Computed values

Compound & Space group & System & Method & Remark & Result \\
\hline
low-density a-InGaZnO4 (ρ = 5.53 g/cm³) & - & O atom (neighbours Ga at 1.94 Å (which has 5 O), In at 2.08 Å (4 O), In at 2.19 Å (6 O); 3.5 Å from the defect) at an O vacancy (charge 0; the missing O was bonded to 2 In and 2 Ga; nearest metals Ga at 1.7 Å, In at 1.8 Å, In at 2.4 Å, Ga at 2.5 Å and In at 3.3 Å) & r2SCAN ΔSCF & not checked against measurements; a learned potential made the glass & O 1s BE shift vs. mean O BE of the defect-free film -0.47 eV \\
substrate-free cubic CeO2 film (Fm-3m fluorite phase, (110) orientation, 8 cation layers) & - & with 1 H2O taken up on each face per 42 Å² cell & r2SCAN on r2SCAN+rVV10 geometries & the same calculation in r2SCAN+rVV10 missed its lab check & surface energy (mean of both faces, relative to the crystal and free H2O at 0 K) 0.8 J m-2; total-energy change on adsorption per H2O added to the pristine slab (negative if stabilizing) -1.056 eV \\
orthorhombic Mo2IrB2 & Pnnm, no. 58 & r2SCAN structure, axes c < a < b & PBEsol & - & Sharvin conductance per unit area through the (111) plane 0.473 ×10¹⁵ S/m² \\
Si in bcc Mo (at the Σ7 (321)[-111] STGB) & - & 1.08 solute atoms per nm² & PBEsol & the same calculation in r2SCAN missed its lab check & ΔE_seg of the lowest-energy segregation site vs. the most stable bulk Mo site (negative = favourable) -0.92 eV \\
anatase TiO2 with 1 In for Ti and 1 interstitial H in 8 formula units & - & lowest arrangement found, stress-free, space group Cm & PBEsol & not checked against measurements & computed bandgap 2.2 eV \\
SiMe3(NHSiMe3) adsorbed on 4H-SiC(0001), with one OH on each top Si atom & - & coverage 0.56 per nm², intact & r2SCAN+rVV10 & an idealized termination & net atoms-in-molecules (Bader) charge on the adsorbate 0.01 e; VL shift upon adsorption 0.11 eV \\
gas-phase reaction HfI4 → HfI3 + I & - & - & r2SCAN+rVV10//PBE0-D3(BJ) & not checked against measurements & 298 K enthalpy of reaction 353.2 kJ/mol \\
reaction cyclo[CH(SiH3)CHCHCHCH]* → (Cp)* + SiH3* on Co/Si-terminated CoSi2(110) & - & - & harmonic transition-state theory on rev-vdW-DF2 & this method missed its lab check on barriers; it probably has a faster way to split & log10 k_fwd (s⁻¹) at 200 °C -8.1; log10 k_fwd (s⁻¹) at 300 °C -4.5; log10 k_fwd (s⁻¹) at 400 °C -2.1; log10 of the backward rate constant in site⁻¹ s⁻¹ at 300 °C and unit coverages -9.9; log10 of the reactive sticking coefficient at 300 °C -11.1 \\
MeOH adsorbed on Si(100)-(2×1), with one OH and one H on each dimer, and every OH on the same side of the row & - & coverage 0.85 per nm², intact & ωB97M-V//r2SCAN+rVV10 & not checked against measurements & ΔE_ads (negative means binding) -0.72 eV \\
non-crystalline In–Ga–Zn oxide with [In]:[Ga]:[Zn] = 1:2:1 & - & O atom (bonded to 1 In, 1 Ga and 2 Zn at 1.92 to 2.41 Å), defect-free, quenched sample 4 & LAK on r2SCAN geometries & such values missed their lab check; a learned potential made the glass & ¹⁷O NMR quadrupolar coupling parameter C_Q 1.99 MHz \\
gas-phase DEA channel WF4(NH2) + e⁻ → WF4⁻ + NH2 & - & - & PBE0-D3(BJ)//ωB97X-D3(BJ) & not checked against measurements & thermochemical reaction threshold ΔE(0 K) 1.72 eV \\
non-crystalline In–Ga–Zn oxide with [In]:[Ga]:[Zn] = 4:2:3 & - & H atom (neighbours Zn at 1.82 Å (which has 3 O), Zn at 1.82 Å (3 O), In at 2.13 Å (4 O); nearest O at 2.67 and 2.81 Å) at an O vacancy holding one H (charge +1; as H on metal; the missing O was bonded to 2 In and 2 Zn; nearest metals Zn at 1.8 Å, Zn at 1.9 Å, In at 2.0 Å, In at 2.6 Å and In at 3.7 Å) & LAK on r2SCAN geometries & such values missed their lab check, which had only other elements; a learned potential made the glass & ²H quadrupolar coupling constant (C_Q) -0.035 MHz; asymmetry parameter of the nuclear quadrupole interaction 0.30 \\